| formula | case | theory | remark | result |
|---|---|---|---|---|
| α-cristobalite SiO$_{2}$(101) with a single-silanol density of 4.9 nm⁻² | band of the O-H stretch of weakly hydrogen-bonded OH bonded to Si (the lower in wavenumber of 2 such; 2 modes per cell) at the reacting site before the step O-SiMe3* + Si2Cl6 → O-Si(SiCl3)Cl2* + SiMe3Cl (earlier: SiMe3(NMe2) binds at O-H and loses NMe2 as HNMe2; SiCl3 = trichlorosilyl), cell area 1.6 nm² | rev-vdW-DF2 | not checked against measurements | infrared intensity (per cell, field normal to the surface) 28 km/mol |
| (110)-oriented silicon with hydrogen surface termination outside the reaction site | band of the Ge-Si stretch of SiH3 bonded to Ge (one mode per cell) at the reacting site after the step SiH4(g) → SiH3* + H* (at two bonded surface atoms (bare Ge and bare Ge)), cell area 1.3 nm² | PBEsol | not checked against measurements; the product may have lower forms; rough, from few k-points | infrared intensity (per cell, summed over both in-plane directions) 0.3 km/mol |